Q: What does revPBE give for a (010) slab of vanadium silicide VSi [Amm2] (9.0 Å film) (remark: doubtful: it includes the strain energy of another functional's geometry)?
A: The surface energy σ is 1.95 J m⁻².

Q: What does DFT-PBEsol give for a (100) slab of gallium aluminum antimonide Ga$_3$Al$_2$Sb$_5$ [Imm2] (8.7 Å film)?
A: The surface energy σ is 0.59 J m⁻².

Task: estimate the DFT-PBEsol result for a (111) slab of CoAl$_3$ intermetallic [Pm$\bar{3}$m] (13.0 Å film).
Answer: surface energy σ 0.96 J m⁻²

As measured, TiO2 (rutile, P42/mnm) has a mean surface energy of 2.2 J/m² (surface enthalpy).
Task: estimate the DFT-PBE result for a (100) slab of titania-II (6.8 Å film).
Answer: surface energy σ 1.10 J m⁻²

Q: What does DFT-PBE give for a (100) slab of tantalum niobium nitride TaNbN$_2$ [Imm2] (5.9 Å film)?
A: The surface energy σ is 2.90 J m⁻².

Q: What does DFT-r2SCAN give for a (0001) slab of Ir$_3$Pt intermetallic [P6$_3$/mmc] (9.0 Å film) (remark: doubtful: it includes the strain energy of another functional's geometry)?
A: The surface energy σ is 1.94 J m⁻².

Experiment gives GaAs (zinc-blende, F-43m) a surface energy of 0.86 J/m² ((110) face).
Q: What does SevenNet-l3i5 (machine-learned potential) give for a (10$\bar{1}$0) slab of wurtzite gallium(III) arsenide (10.6 Å film)?
A: The surface energy σ is 0.47 J m⁻².

Q: What does DFT-r2SCAN give for a (11$\bar{2}$0) slab of CSi$_3$ [R3m] (9.9 Å film) (remark: doubtful: it includes the strain energy of another functional's geometry)?
A: The surface energy σ is 0.89 J m⁻².

Q: What does DFT-r2SCAN give for a (11$\bar{2}$0) slab of MnCo intermetallic [P$\bar{6}$m2] (7.3 Å film) (remark: doubtful: it includes the strain energy of another functional's geometry)?
A: The surface energy σ is 1.36 J m⁻².

Q: What does DFT-PBEsol give for a (11$\bar{2}$0) slab of hafnium zirconium nitride HfZrN$_2$ [P$\bar{6}$m2] (4.7 Å film)?
A: The surface energy σ is 2.82 J m⁻².

Task: estimate the DFT-PBE result for a (001) slab of Mn$_2$Fe$_3$ intermetallic [Immm] (12.5 Å film) (remark: doubtful).
Answer: surface energy σ 2.94 J m⁻²

Task: estimate the RPBE+D3 result for a (010) slab of Sb$_2$SeTe$_2$ [Cm] (4.2 Å film) (remark: doubtful: it includes the strain energy of another functional's geometry).
Answer: surface energy σ 0.35 J m⁻²

Q: What does DFT-PBE give for a (11$\bar{2}$0) slab of Pb$_2$CGe [R3m] (6.2 Å film) (remark: doubtful: the cells may differ in a second way, such as a distortion that only some of them made, so their differences needn't come from the stated change)?
A: The surface energy σ is -0.27 J m⁻².

Q: What does DFT-r2SCAN give for the (110) surface of L10 NiCu [P4/mmm] (14.0 Å film) (remark: doubtful: it includes the strain energy of another functional's geometry)?
A: The surface energy σ is 2.16 J m⁻².

Q: What does DFT-PBEsol give for the (110) surface of Co2ZnGe [Fm-3m] (4.0 Å film)?
A: The surface energy σ is 1.74 J m⁻².

Task: estimate the DFT-r2SCAN result for the (11-20) surface of TiP-type HfAs [P63/mmc] (9.4 Å film) (remark: doubtful: it includes the strain energy of another functional's geometry).
Answer: surface energy σ 1.57 J m⁻²

Q: What does DFT-PBE give for the (11-20) surface of GaAlNAs [R3m] (5.3 Å film)?
A: The surface energy σ is 0.37 J m⁻².

Task: estimate the DFT-PBEsol result for the (001) surface of PdSe2 [Pa-3] (6.3 Å film).
Answer: surface energy σ 0.32 J m⁻²

Task: estimate the AM05 result for a (010) slab of NbW$_2$Mo$_2$ intermetallic [Fmm2] (9.0 Å film) (remark: doubtful: it includes the strain energy of another functional's geometry).
Answer: surface energy σ 3.32 J m⁻²

Task: estimate the DFT-PBEsol result for the (11-20) surface of AgBiPI [R3m] (8.1 Å film).
Answer: surface energy σ 0.24 J m⁻²

Task: estimate the DFT-PBEsol result for a (110)-oriented tetragonal HfCeN2 surface [P4/mmm] (4.8 Å film).
Answer: surface energy σ 1.10 J m⁻²

Q: What does PET-OMAD-S (machine-learned potential) give for a (010) slab of Ge$_2$N$_2$O [Cmc2$_1$] (5.8 Å film)?
A: The surface energy σ is 1.57 J m⁻².

Q: What does DFT-PBE give for a (100) slab of titanium platinum silicide TiPtSi$_2$ [Pmn2$_1$] (7.1 Å film)?
A: The surface energy σ is 1.28 J m⁻².

Measurements on Ag (Fm-3m) find a mean surface energy of 1.14 J/m² (crystal-vapor).
Task: estimate the DFT-PBEsol result for a (111) slab of fcc elemental silver (9.4 Å film).
Answer: surface energy σ 1.00 J m⁻²

Q: What does DFT-PBE give for a (11$\bar{2}$0) slab of Cs$_2$BrCl [R$\bar{3}$m] (7.5 Å film) (remark: doubtful: it includes the strain energy of another functional's geometry)?
A: The surface energy σ is 0.17 J m⁻².

Task: estimate the EAM (force field) result for a (110) slab of TiMg intermetallic [Pm$\bar{3}$m] (14.1 Å film).
Answer: surface energy σ 0.38 J m⁻²

Task: estimate the DFT-PBE result for the (0001) surface of C40 TaSi2 [P6222] (10.9 Å film) (remark: doubtful: it includes the strain energy of another functional's geometry).
Answer: surface energy σ 2.40 J m⁻²

Q: What does DFT-PBE give for a (10$\bar{1}$0) slab of wurtzite cadmium(II) sulfide [P6$_3$mc] (7.2 Å film) (remark: doubtful: it includes the strain energy of another functional's geometry)?
A: The surface energy σ is 0.31 J m⁻².

Task: estimate the PET-MAD-S 1.6 (machine-learned potential) result for the (010) surface of VW2Ge2Si4 [Fmmm] (12.0 Å film).
Answer: surface energy σ 1.83 J m⁻²

Task: estimate the DFT-PBE result for a (100) slab of gallium aluminum arsenide Ga$_2$AlAs$_3$ [Imm2] (6.1 Å film).
Answer: surface energy σ 0.66 J m⁻²

Q: What does SevenNet-l3i5 (machine-learned potential) give for a (11$\bar{2}$0) slab of Sn$_2$CGe [P3m1] (3.9 Å film)?
A: The surface energy σ is 0.48 J m⁻².

Task: estimate the PBEsol+D3(BJ) result for a (100) slab of Ga$_3$NAs$_2$ [Imm2] (7.6 Å film) (remark: doubtful: it includes the strain energy of another functional's geometry).
Answer: surface energy σ 0.93 J m⁻²